DFT results

Formula & Symmetry & Functional & Average Bader volume per Mg atom [Å³] & Average Bader volume per Hf atom [Å³] & Average Bader volume per Ti atom [Å³] \\
\hline
TiHf2Mg & P4/mmm, tetragonal & r2SCAN meta-GGA & 9.1 & 30.5 & 14.0 \\